Computed values

pyrite-type MnTe2 [Pa-3], neutral Te vacancy, Te-rich; r2SCAN+rVV10; formation energy without structural relaxation 1.86 eV; net moment change 0.0 μ_B
cubic Ca₃In₂Si₃O₁₂ [Ia3̄d], neutral In vacancy, indium-rich environment; DFT (r2SCAN); formation energy without structural relaxation 10.80 eV; net moment change 1 μ_B